Simulation summary

Task: estimate the HSE06 result for ScSb(11-20) surface (space group P63/mmc) (film thickness 8.2 Å) (remark: doubtful: this k-mesh is coarse for a metal).
Answer: E_vac − E_VBM 4.55 eV

Task: estimate the r2SCAN+D4 result for BaGaAlTe4(100) surface (space group P4/nbm) (film thickness 4.2 Å).
Answer: E_vac − E_VBM 5.45 eV

Task: estimate the r2SCAN+D3(BJ)-ATM result for an isolated sheet of Mo2S3Te (space group C2/m) (3L) (remark: doubtful).
Answer: E_vac − E_VBM 4.54 eV

Task: estimate the vdW-DF2 result for ZnAl2Se4(101) surface (space group I-42m) (film thickness 9.7 Å).
Answer: E_vac − E_VBM 6.22 eV

Q: What does HSE12 give for an isolated sheet of Hf2ZrSnS8 (space group C2/m) (number of layers: 1)?
A: The E_vac − E_VBM is 7.42 eV.

Q: What does HSE06 give for SnGe4S3Te2(11-20) surface (space group R3m) (film thickness 8.1 Å)?
A: The E_vac − E_VBM is 5.03 eV.

Q: What does HISS give for a sheet of GaSF (space group R3m) (2 layers) (remark: doubtful)?
A: The E_vac − E_VBM is 4.58 eV.

Task: estimate the r2SCAN result for Pb2CdSeTe2(11-20) surface (space group P3m1) (film thickness 6.6 Å).
Answer: E_vac − E_VBM 5.01 eV

Task: estimate the HSEsol result for the (100) surface of AgInS2 (space group Pna21) (3.5 Å film).
Answer: E_vac − E_VBM 6.45 eV

Task: estimate the PBEsol result for the (100) surface of Ga6PAs5 (space group C2) (17.9 Å film).
Answer: E_vac − E_VBM 4.95 eV

Q: What does r2SCAN give for Pb5Se2Te3(100) surface (space group I4/mmm) (film thickness 8.9 Å)?
A: The E_vac − E_VBM is 4.82 eV.

Task: estimate the HSE06 result for CuInO3(11-20) surface (space group R3m) (film thickness 8.5 Å) (remark: doubtful: the cells may differ in a second way, such as a distortion that only some of them made, so their differences needn't come from the stated change).
Answer: E_vac − E_VBM 6.89 eV

Q: What does r2SCAN give for the (110) surface of fergusonite LaNbO4 (space group C2/c) (9.8 Å film)?
A: The E_vac − E_VBM is 5.29 eV.

Task: estimate the HISS result for InTaO4(100) surface (space group Cmmm) (film thickness 16.9 Å).
Answer: E_vac − E_VBM 8.26 eV

Task: estimate the HSE06 result for a neutral Cl vacancy in a sheet of CaMnCl6 (32-atom cell).
Answer: E_vac − E_VBM 8.22 eV

Task: estimate the HSE06 result for the (110) surface of SrPtO3 (space group Cmcm) (6.1 Å film).
Answer: E_vac − E_VBM 5.26 eV

Q: What does LDA give for an isolated sheet of HfSn2S4Se2 (space group C2/m) (number of layers: 1)?
A: The E_vac − E_VBM is 6.09 eV.

Task: estimate the r2SCAN result for Ca2AuN(110) surface (space group Cmcm) (film thickness 6.8 Å).
Answer: E_vac − E_VBM 2.53 eV

Task: estimate the PBEsol result for RbGaPH(11-20) surface (space group P3m1) (film thickness 3.9 Å).
Answer: E_vac − E_VBM 3.52 eV

Q: What does HLE16 give for Sr2CdAs2(100) surface (space group Cmc21) (film thickness 4.4 Å)?
A: The E_vac − E_VBM is 3.67 eV.

Task: estimate the PBEsol result for the (110) surface of KNa4I5 (space group I4/mmm) (9.8 Å film).
Answer: E_vac − E_VBM 5.83 eV

Q: What does HISS give for a (11-20) surface slab of SrBiO3 (~12 Å thick, indexed on the ordered crystal's axes, outermost O replaced by Se)?
A: The E_vac − E_VBM is 6.86 eV.

Task: estimate the r2SCAN result for LuBiO4(001) surface (space group P2/c) (film thickness 8.1 Å).
Answer: E_vac − E_VBM 7.66 eV

Task: estimate the rev-vdW-DF2 result for Sr2Bi2O2Se3(010) surface (space group C2/m) (film thickness 4.1 Å).
Answer: E_vac − E_VBM 5.19 eV